Computed values

* spinel zinc gallate (space group Fd-3m), V_{O}^0 center, vs. pure elements, 28 atoms/cell: GGA-PBEsol formation energy 4.98 eV
* BN, neutral B vacancy in a sheet, 32-atom cell, N-rich: PET-OMat-S (machine-learned potential) formation energy 7.35 eV
* Y2Mg (space group R32), V_{Y}^0 center (next to 6 Mg and 6 Y), supercell of 24 atoms, under yttrium-rich conditions: LDA (remark: doubtful: it includes the strain energy of another functional's geometry) formation energy 1.43 eV
* Zn3AgTiP4 (space group P-43m), P_{Ti}^0 center, vs. pure elements, 36 atoms/cell: r²SCAN formation energy 1.21 eV
* ordered Ge0.5Si2Sn0.5C2 (space group P3m1), C_{Si}^0 center (site 2 of 4), vs. pure elements, 30 atoms/cell: PET-OMat-S (machine-learned potential) formation energy 4.25 eV
* WMoSi4 (space group P21/m), neutral Si vacancy (next to 3 Mo, 5 Si and 2 W), 24-atom cell, from the pure elements: LDA (remark: doubtful: it includes the strain energy of another functional's geometry) formation energy 3.38 eV
* ScAl3N4 (space group Pm-3m), neutral Al-on-Sc antisite, 32-atom cell, from the pure elements: GGA-PBEsol formation energy -0.10 eV
* Ge5Si (space group Cm), V_{Ge}^0 center (next to 3 Ge and 1 Si), supercell of 30 atoms, under silicon-rich conditions: LDA formation energy 2.94 eV
* WSeTe, V_{Te}^0 center in a sheet, vs. pure elements, 36 atoms/cell: rSCAN (remark: doubtful: it includes the strain energy of another functional's geometry) formation energy 2.11 eV
* cubic perovskite HgCsCl3, Cs_{i}^0 center, vs. pure elements, 40 atoms/cell: GGA-PBE (remark: doubtful: it includes the strain energy of another functional's geometry) formation energy -0.89 eV
* ordered Al0.75In0.25P0.5Sb0.5 (space group P1), In_{Al}^0 center (site 1 of 3), vs. pure elements, 32 atoms/cell: GGA-PBE formation energy 0.54 eV
* GeBi3SbTe7 (space group P3m1), neutral O interstitial, 36-atom cell, from the pure elements: LDA (remark: doubtful: it includes the strain energy of another functional's geometry) formation energy -1.12 eV
* Rh2P (space group Fm-3m), neutral P-on-Rh antisite, 24-atom cell, Rh-rich: GGA-PBE formation energy 4.81 eV
* tin disulfide (SnS2), V_{S}^0 center in a sheet, supercell of 36 atoms, under tin-rich conditions: GGA-PBEsol (remark: doubtful: it includes the strain energy of another functional's geometry) formation energy 1.12 eV
* HfNb2VC4 (space group R3m), neutral C vacancy (next to 3 Hf and 3 Nb), 32-atom cell, from the pure elements: MACE-MPA-0 (machine-learned potential) formation energy 0.69 eV
* Si6C5Ge (space group P1), Ge_{C}^0 center (site 1 of 5), vs. pure elements, 24 atoms/cell: PBE+D3(BJ) (remark: doubtful: it includes the strain energy of another functional's geometry) formation energy 2.34 eV
* Al5Co (space group P2/m), V_{Al}^0 center (next to 8 Al and 4 Co), Co-rich limit, 24-atom supercell under +2% (001) biaxial strain ({111} of the parent cubic lattice): GGA-PBE formation energy 0.46 eV
* La2GaAl2As (space group Imm2), neutral La-on-Ga antisite, 30-atom cell, from the pure elements: r²SCAN formation energy 3.68 eV
* CuPt-ordered Ga0.5Al0.5As, V_{As}^0 center (next to 3 Al and 1 Ga), vs. pure elements, 28 atoms/cell: GGA-PBE formation energy 3.90 eV
* ordered MgSn0.5Ge0.5O3 (space group R3), V_{Ge}^0 center, vs. pure elements, 40 atoms/cell: revTPSS (remark: doubtful: it includes the strain energy of another functional's geometry) formation energy 11.31 eV
* In2AlAs2Sb (space group P3m1), neutral As-on-Sb antisite, 24-atom cell, from the pure elements: SevenNet-0+D3(BJ) (machine-learned potential) formation energy -0.47 eV
* β-silicon nitride, V_{Si}^0 center, supercell of 28 atoms, under nitrogen-rich conditions: PBE+D3(BJ) (remark: doubtful: it includes the strain energy of another functional's geometry) formation energy 8.83 eV
* Al6WZr (space group C2/m), Zr_{Al}^0 center (next to 8 Al, 2 W and 2 Zr), biaxial ε∥ = +1% on (001) ≡ {101}_tet, 24 atoms/cell, μi from the pure elements: GGA-PBE (remark: doubtful: it includes the strain energy of another functional's geometry) formation energy 0.30 eV
* Ag3IBr2 (space group P-3m1), V_{I}^0 center, vs. pure elements, 24 atoms/cell: MACE-MPA-0 (machine-learned potential) formation energy 1.43 eV